DFT results

## gaseous Zn(NEt2)2, name: bis(diethylamido)zinc
r2SCAN-D4//ωB97X-D3(BJ) results
remark: not checked against measurements
vertical ionization potential: 6.79 eV
adiabatic ionization energy (AIE): 6.63 eV

## wurtzite AlN with Nd on 33.3% of the cation sites, stress-free, one quasi-random Al32Nd16N48 cell, single domain
DFT (PBEsol) results
remark: not checked against measurements
e33: 1.63 C m⁻²
e31: -0.84 C m⁻²
e15: -0.62 C m⁻²
e31,f: -1.63 C m⁻²

## gas-phase dissociation Si(SiMe3)Cl2 → Si(SiMe3)Cl + Cl
CCSD(T)//ωB97X-D3(BJ) results
remark: not checked against measurements
bond dissociation energy at 0 K: 3.66 eV

## third intermediate in the aqueous cleavage of the Si-O bond of Si(OSiH3)F2-OSiH3 (a cluster model of SiO2) by H2PO4⁻, 3 further explicit waters, etchant at 1 mol/L, associative path; at this point: adduct
B3LYP-D4/C-PCM results
internuclear distance of the scissile Si–O bond to the leaving group: 1.876 angstrom

## gas-phase electron–ClO3 collision process yielding the ClO2⁺ fragment ion, a neutral O atom and 2 free electrons
PBE0-D3(BJ)//ωB97X-D3(BJ) results
remark: not checked against measurements
0 K thermochemical limit for the reaction: 12.32 eV

## t-ZrO2:La (P42/nmc) with 12.5% La on the cation sublattice and 3.12% charge-compensating V_O on the O sublattice, Zr28La4O62 SQS supercell, one configuration, matched to the polar phase's (001) plane at +2% biaxial strain, own lowest-energy orientation
DFT (PBEsol) results
remark: not checked against measurements; the tetragonal cell is distorted, and is tetragonal only on average
shortest cell edge in the pseudocubic setting: 5.091 angstrom
second-longest pseudocubic lattice parameter: 5.230 angstrom
longest pseudocubic axis: 5.362 angstrom

## diamond cubic Si [Fd-3m], Ga on Si's site next to Zn on Si's site, charge 0, spin 1/2, about Cs symmetry, nucleus: Si with 3 Si at 2.32 to 2.36 Å and 1 Zn at 2.39 Å, with the most spin, mean of 2 alike
DD-PBE0 on HSE06 geometries results
remark: probably depends on the cell's size
net unpaired spin inside the atomic Voronoi polyhedron: 0.108 electrons

## an isolated pair of neutral P and Sc atoms, lowest electronic state found, spin-unrestricted
scalar-relativistic r2SCAN results
Nα − Nβ at R = 0.45 Å: 2
Nα − Nβ at R = 0.5 Å: 2
Nα − Nβ at R = 0.6 Å: 2
Nα − Nβ at R = 0.7 Å: 2
Nα − Nβ at R = 0.8 Å: 6
Nα − Nβ at R = 0.9 Å: 2

## hydroxylated α-cristobalite SiO2(101) with 4.9 single silanols per nm², reaction O-H* + SiMe3Cl → O-SiMe3* + HCl (first ligand exchange), 1.63 nm² supercell
transition-state theory on HSE06-D3(BJ)//r2SCAN+rVV10 results
remark: r2SCAN+rVV10 missed its lab check on barriers
log10(rate/s⁻¹) per free site from the gas at 1 Torr, 100 °C: -6.5
log10(rate/s⁻¹) per free site from the gas at 1 Torr, 200 °C: -5.1
log10(rate/s⁻¹) per free site from the gas at 1 Torr, 300 °C: -4.1
log10(rate/s⁻¹) per free site from the gas at 1 Torr, 400 °C: -3.4
log k (base 10, s⁻¹) referenced to the adsorbed state, T = 100 °C: -3.1
log k (base 10, s⁻¹) referenced to the adsorbed state, T = 200 °C: 0.0

## Σ33 (225)/[1-10] symmetric tilt boundary of bcc-Mo
RPBE results
remark: the same calculation in r2SCAN missed its lab check
interfacial energy of the grain boundary: 1.580 J/m^2

## α-Al2O3 [R-3c], C on O's site next to N on O's site, charge +2, spin 1/2, about C1 symmetry, nucleus: N with 1 C at 1.41 Å and 4 Al at 1.92 to 2.25 Å, part of the defect, 1.41 Å from the atom with the most spin
r2SCAN on HSE06 geometries results
remark: in a test radical the isotropic part was over 25% off the all-electron value
isotropic hyperfine parameter A_iso of ¹⁴N: 5.85 MHz
axial part b of the ¹⁴N hyperfine interaction (A∥ = a_iso + 2b): 7.39 MHz

## C11b WSi2(110)/O/C11b WSi2(110) junction with 7.1 O atoms/nm², from bottom to top, no twist between close-packed directions
DFT (r2SCAN) results
remark: an idealized interface; a lower structure may exist
mean Bader charge of the interlayer's O atoms: -1.64 e
minimum O-Si distance: 1.63 angstrom
minimum O-W distance: 2.01 angstrom

## K/1H-WS2 monolayer with one upper-face S monovacancy (one K atom, no substrate), at its adsorption site for approach from above
r2SCAN+rVV10 results
remark: this method missed its lab check
h above the central plane of the sheet: 3.27 angstrom

## NiSi2 [Fm-3m], randomly placed C atoms on Si sites, 2.9 per 100 lattice sites, or 4% of the Si sites
r2SCAN on PBEsol geometries results
density of states at the Fermi level: 0.24 states/(eV atom)

## GaP (gallium phosphide) [F-43m], γ-line for a rigid shift of 1/2[1-10] on the (111) plane, shuffle set, 2% biaxial compressive strain in the slip plane
HSE06 on r2SCAN geometries results
remark: not checked against measurements
γus (normal and lateral relaxation): 1414 mJ/m²

## gas-phase reaction WOBr4 + SiH4 → W(O)HBr3 + SiH3Br
ωB97M-V//PBE0-D3(BJ) in PySCF results
remark: not checked against measurements
molar enthalpy of reaction, Δ_rH_m, at 298 K: -21.0 kJ/mol

## dipolar dissociation (DD) channel e⁻ + MoF4(NH2) → F⁻ + [MoF3(NH2)]⁺ + e⁻ (gas phase)
ωB97M-V//ωB97X-D3(BJ) results
remark: not checked against measurements
0 K thermochemical limit for the reaction: 9.44 eV

## gaseous Al(iBu)Cl2⁺, doublet, cation of: dichloro(isobutyl)aluminium
ωB97X-D3(BJ) results
ZPE: 3.355 eV

## a-In–Ga–Zn–O with cation ratio In:Ga:Zn = 2:1:1, O atom (bonded to 1 Ga and 2 Zn; to 2 Ga and 2 Zn without the defect; 3.05 Å from the defect) at an O vacancy holding one H (charge -1; as H on metal; the missing O was bonded to 2 In and 2 Zn; nearest metals Zn at 1.5 Å, Zn at 2.1 Å, In at 2.5 Å, In at 2.5 Å and In at 2.9 Å)
HSE06 on r2SCAN geometries results
remark: such values missed their lab check; a learned potential made the glass; it may ionize in a larger cell; metals trap two of the electrons, and in HSE06 such forms are almost never as stable as charge +1; includes a lasting rearrangement of the glass
C_Q (e²qQ/h) of ¹⁷O: 2.83 MHz

## aqueous wet-etch step in which two HF together break the Si-O bond of the SiO2 model Si(OH)2F-OSi(OH)3, 1 M pre-complexed etchant, +3 explicit H2O, associative route
ωB97M-V/C-PCM//B3LYP-D4 results
remark: this method missed its lab check
G(reactant complex) − G(separated reactants) at 25 °C: 31.2 kJ/mol
free energy of TS1 (Si–F formation with H transfer) relative to the isolated reactants at 25 °C: 47.9 kJ/mol
G(first intermediate, adduct) − G(separated reactants) at 25 °C: 31.6 kJ/mol
ΔG of TS2 vs. separated reactants (H transfer, 25 °C): 49.7 kJ/mol
relative free energy at 25 °C of the adduct formed as the second intermediate, with the sum of the isolated reactants set to zero: 46.6 kJ/mol
product-complex free energy at 25 °C, referenced to the free reactants: 12.9 kJ/mol

## the aqueous cleavage of the Si-N bond of Si(NHSiH3)2F-NHSiH3 (a cluster model of silicon nitride) by water (helped by NH4⁺), 3 further explicit waters, etchant at 1 mol/L, an alternative to the lowest path found, associative path
ωB97M-V/SMD//B3LYP-D4 results
remark: this method missed its lab check; ωB97M-V's Si-N barriers are far below those from measured etch rates
free energy of activation ΔG_act (25 °C, max. rise from reactants or any prior minimum): 73.0 kJ/mol

## free-standing (001) slab of polar orthorhombic (Pca21) ZrO2 with 6 cation layers, P ∥ c, NH2⁻(ads) on the P+ face and H⁺(ads) on the P− face, 1 of each per 27 Å² cell
r2SCAN+rVV10 results
remark: not checked against measurements
deviation of the cation interplanar spacing d_1,2 from its bulk value (planes indexed from the surface with positive polarization charge): -4.7 %
deviation of the cation interplanar spacing d_2,3 from its bulk value (planes indexed from the surface with positive polarization charge): -0.8 %
deviation of the cation interplanar spacing d_3,4 from its bulk value (planes indexed from the surface with positive polarization charge): -0.7 %
deviation of the cation interplanar spacing d_4,5 from its bulk value (planes indexed from the surface with positive polarization charge): 0.4 %
deviation of the cation interplanar spacing d_5,6 from its bulk value (planes indexed from the surface with positive polarization charge): -1.3 %

## Si adatom on Si-terminated fluorite CoSi2(111), ideal surface with the energetically preferred termination
DFT (PBEsol) results
remark: not checked against measurements; its lowest form is Si on Co's site plus Co adatom; this ideal face wouldn't be stable in equilibrium
300 °C effective formation energy referred to the bulk crystal at stoichiometry: -0.52 eV

## single gas-phase pair of neutral Ni and Rb atoms, energetically lowest electronic state obtained
scalar-relativistic r2SCAN results
HOMO eigenvalue at an interatomic distance of 2 Å: -2.97 eV
HOMO eigenvalue at an interatomic distance of 2.2 Å: -3.26 eV
HOMO eigenvalue at an interatomic distance of 2.4 Å: -3.02 eV

## a-In–Ga–Zn–O with cation ratio In:Ga:Zn = 2:3:1, Zn atom (neighbours O at 1.99, 2.04, 2.08, 2.10 and 2.11 Å; H at 1.85 Å; nearest metal Ga at 2.98 Å; 1.85 Å from the defect) at interstitial H (charge 0; as H on metal; nearest metals Zn at 1.9 Å, Zn at 1.9 Å, In at 2.8 Å, In at 3.0 Å and Ga at 3.2 Å)
HSE06 on r2SCAN geometries results
remark: a learned potential made the glass; the isotropic part lacks core polarization; this form is never the stable one in HSE06
contact hyperfine coupling to the Zn-67 nucleus: -44.8 MHz
smallest-magnitude principal component of the zinc-67 hyperfine interaction: -27.7 MHz
intermediate-magnitude principal component of the zinc-67 hyperfine interaction: -52.9 MHz
largest-magnitude ⁶⁷Zn A-tensor principal component: -53.8 MHz

## Y3Rh2Si3 (yttrium rhodium silicide) [Cmcm], r2SCAN-optimized geometry with lattice parameters a < b < c
PBEsol + Boltzmann transport with a constant mean free path results
remark: the same calculation in r2SCAN missed its lab check; the mean Hall coefficient's sign depends on the scattering that is assumed
weak-field ordinary Hall coefficient at 295 K with the magnetic field along the a axis: -4.97 ×10⁻¹⁰ m³/C
ordinary RH at 295 K (H ∥ b, low-field limit, negative if electron-like): -3.03 ×10⁻¹⁰ m³/C
RH (ordinary, B → 0, B ∥ c, T = 295 K, negative if electron-like): 2.23 ×10⁻¹⁰ m³/C
low-field ordinary Hall constant at 295 K, averaged over field directions (positive if hole-like): -1.92 ×10⁻¹⁰ m³/C

## gaseous RhH(acac)(NH2)(cod), acac: acetylacetonate, cod: 1,5-cyclooctadiene
ωB97X-D3(BJ) results
remark: a species has a lower, rearranged form
dipole moment: 3.30 D

## vacuum-separated HfO2 (101) slab containing 12 cation planes and constructed from the nonpolar orthorhombic structure (space group Pbcn), indices defined for lattice constants 4.9, 5.7, 5.2 Å, nothing adsorbed
one-shot HSE06 on r2SCAN+rVV10 orbitals and geometries results
remark: not checked against measurements
surface energy (mean of both faces): 1.64 J/m^2
E − E(bulk monoclinic P21/c): 413.8 meV per cation
total energy of the corresponding bulk phase relative to the bulk m-phase (P21/c): 65.4 meV per cation

## bare Mo(110) versus amorphous SiO2 with 4.1 OH per nm², initial uptake of tetrakis(dimethylamido)molybdenum after the inhibitor acetic acid (100 Pa; a full layer wherever it stays), precursor at 10 Pa
transition-state theory on optB88-vdW//r2SCAN+rVV10 (no better than guessing on published processes) results
remark: r2SCAN+rVV10 missed its lab check on sticking probabilities; first steps on ideal surfaces, not a film's selectivity; one patch of a glass that a learned potential made; the limits are for a further step that takes 1 s or no time; the slab has a lower form; this approach missed its lab check on selectivity; uptake on SiO2 is rough
minimum log10 ratio of the uptake rate on Mo(110) to that on SiO2 at 150 °C: -1.8
upper limit of log10(R_Mo(110)/R_SiO2) for uptake at 150 °C: 10.3

## fully strained (unrelaxed in-plane) epitaxial Pt layer on Os(0001), 2 atomic layers
r2SCAN+rVV10 results
surface work function: 5.83 eV
closest film–substrate contact to Os, first film layer: 2.74 angstrom
net atomic charge from Bader analysis, per first-layer atom: -0.08 e
surface-layer spin moment per atom, magnitude, from Hirshfeld analysis: 0.00 Bohr magnetons
εd − EF (top layer): -2.35 eV

## rhombohedral LaAlO3 [R-3c], Na migration by the interstitial mechanism, path: the lowest for long-range travel, charge +1
hybrid DFT (HSE06) results
remark: rough, as the host's stress is far from linear; not checked against measurements
lowest principal component of the activation elastic dipole tensor, transition state minus the orientation average of the ground state (positive if the crystal expands): -11.2 eV
middle eigenvalue of ΔP = P_saddle − ⟨P_ground state⟩, with ⟨ ⟩ the average over orientations (positive for lattice expansion): -6.2 eV
highest principal value of the activation elastic dipole tensor (saddle point minus orientation-averaged ground state, positive for expansion): 24.5 eV

## Hf on Ga's site with added H near the interface of amorphous Al2O3 on amorphous InGa3Zn2O8, 2.2 Å into the amorphous InGa3Zn2O8 from interface 1
HISS results
remark: one site in one model; shallow levels aren't counted
stable charge state q for any EF in the a-InGa3Zn2O8 gap: 2 e